We ran r2SCAN on BaGe3Te4 [No. 6] (biaxially strained by +0.75% in the (100) plane) and found that its longest center-to-vertex distance in the Ba coordination polyhedron is 3.709 Å and its lattice strain Δd/d0 of the (100) planes is -1.075 %.
When BaAg2SiO3Se [Cmm2] (-2% biaxial strain in the (100) plane) is calculated with HSE06, the longest center-to-vertex distance in the Ba coordination polyhedron is 2.870 Å and the lattice strain Δd/d0 of the (100) planes is 1.893 %.
We ran r2SCAN on BaRu2Ge2 [Fddd] (at 6 GPa) and found that its longest center-to-vertex distance in the Ba coordination polyhedron is 3.629 Å and its ΔV/V0 is -5.298 %.
We ran r2SCAN on BaCu2Se2 [No. 62] (biaxially strained by +1.5% in the (001) plane) and found that its longest center-to-vertex distance in the Ba coordination polyhedron is 3.684 Å and its lattice strain Δd/d0 of the (001) planes is -1.050 %.
When BaSrZr2O6 [Amm2] (-2% biaxial strain in the (100) plane) is calculated with PBEsol, the longest center-to-vertex distance in the Ba coordination polyhedron is 2.967 Å and the lattice strain Δd/d0 of the (100) planes is 1.019 %.
We ran r2SCAN on Ba2TlPCl2 [P-6m2] (+3% biaxial strain in the (0001) plane) (remark: doubtful) and found that its longest center-to-vertex distance in the Ba coordination polyhedron is 3.565 Å.
We ran r2SCAN on Ba3Sn5 [No. 63] (biaxially strained by +1% in the (001) plane) and found that its longest center-to-vertex distance in the Ba coordination polyhedron is 3.979 Å and its lattice strain Δd/d0 of the (001) planes is -0.483 %.
We ran HSE06 on BaCaHN [No. 186] (under uniaxial strain of +1.2% in the [0001] direction) (remark: doubtful: two programs disagree under PBEsol) and found that its longest center-to-vertex distance in the Ba coordination polyhedron is 2.720 Å.
When BaNb2O6 (barium metaniobate) [No. 51] (biaxially strained by -1.6% in the (010) plane) is calculated with r2SCAN, the longest center-to-vertex distance in the Ba coordination polyhedron is 2.800 Å and the lattice strain Δd/d0 of the (010) planes is 0.404 %.